compound & space group & method & result \\
\hline
MnUB4 & Pbam & r2SCAN & mean Bader charge (U) 1.68 e; mean Bader charge (Mn) 0.61 e; mean Bader charge (B) -0.57 e \\
Sn4Ca & Cmcm & r2SCAN & mean Bader charge (Ca) 1.37 e; mean Bader charge (Sn) -0.34 e \\
Y2BC & C2/m & r²SCAN+rVV10 & mean Bader charge (Y) 1.40 e; mean Bader charge (B) -0.18 e; mean Bader charge (C) -2.51 e \\
Sr2GaUO6 & P21/c & r²SCAN+U & mean Bader charge (Sr) 1.62 e; mean Bader charge (Ga) 2.01 e; mean Bader charge (U) 2.73 e; mean Bader charge (O) -1.33 e \\
Ga4AuAg3Ba2 & P-4m2 & r2SCAN & mean Bader charge (Ba) 1.29 e; mean Bader charge (Ag) -0.58 e; mean Bader charge (Au) -0.94 e; mean Bader charge (Ga) 0.02 e \\
ThTcAsN & P4/nmm & r2SCAN & mean Bader charge (Th) 2.35 e; mean Bader charge (Tc) 0.14 e; mean Bader charge (As) -0.78 e; mean Bader charge (N) -1.71 e \\
Cs2SrHg2I6 & C2/m & r²SCAN+rVV10 & mean Bader charge (Cs) 0.84 e; mean Bader charge (Sr) 1.55 e; mean Bader charge (Hg) 0.23 e; mean Bader charge (I) -0.62 e \\
V5FeRu6 & Cmmm & r2SCAN & mean Bader charge (V) 1.13 e; mean Bader charge (Fe) 0.47 e; mean Bader charge (Ru) -1.02 e \\